* La2SnCl2 in R-3m: optPBE-vdW (remark: without LO-TO splitting) top zone-centre optical mode 183 cm-1